Computed values

With r2SCAN meta-GGA, we obtain for URh2Na2S6 (C2/m) an electron density of states mass of 2.2 m_e, an effective density of conduction states at 300 K of 8.2e+19 per cm³, a distance to the next conduction band of its spin of 0.31 eV, a hole mass of 17 m_e, a hole density of states mass of 14 m_e and an effective density of valence states at 300 K of 1.3e+21 per cm³. Calculations on CaLaAgZn (F-43m) with r2SCAN meta-GGA yield a mean Bader charge (Ca) of 1.32 e, a mean Bader charge (La) of 1.24 e, a mean Bader charge (Ag) of -1.39 e and a mean Bader charge (Zn) of -1.17 e. Calculations on K3IBr6 (P21/c) with r2SCAN+rVV10 yield a mean Bader charge (K) of 0.85 e, a mean Bader charge (I) of 0.77 e and a mean Bader charge (Br) of -0.56 e. With r2SCAN shifted to the HSE06 gap, we obtain for Mo2YbKO8 (Pbcn) a refractive index at long wavelengths of 1.82, an electronic permittivity of 3.32, a refractive index at 589 nm of 1.84, a birefringence at long wavelengths of 0.008, a birefringence at 589 nm of 0.008 and a Abbe number of 52.